strontium copper rhodium sulfide SrCuRhS₃ (space group P3̄1m)
functional: DFT (r2SCAN)
volume: 19.6 Å³ per atom

barium molybdenum telluride BaMo₃Te₃ (space group P6₃/m)
functional: r²SCAN+rVV10
volume: 25.9 Å³ per atom

Y4Cu2Te3 (space group P-3m1)
functional: DFT (r2SCAN)
volume: 25.9 Å³ per atom

PbTi₈Si₁₅O₄₈ (space group P1)
functional: r²SCANh
volume: 11.8 Å³ per atom

intermetallic ZrNiBi (space group F4̄3m)
functional: DFT (r2SCAN)
volume: 20.2 Å³ per atom

Ca2ThBrF5 (space group R-3m)
functional: r²SCAN+rVV10
volume: 16.8 Å³ per atom

Ga₃AsO₆ (space group R3m)
functional: r²SCAN+rVV10
volume: 11.9 Å³ per atom

sodium copper tin oxide NaCu₃Sn₂O₆ (space group C2/m)
functional: hybrid DFT (HSE06)
volume: 13.3 Å³ per atom

olivine-type Ca₂SiSe₄
functional: DFT (r2SCAN)
volume: 28.3 Å³ per atom

intermetallic Pt₆InGa₅ (space group P6̄2m)
functional: DFT (r2SCAN)
volume: 17.4 Å³ per atom

magnesium rhodium nitride Mg₂RhN₂ (space group I4/mmm)
functional: DFT (r2SCAN)
volume: 11.5 Å³ per atom

TlTi₆O₄N₄ (space group P1̄)
functional: DFT (r2SCAN)
volume: 11.9 Å³ per atom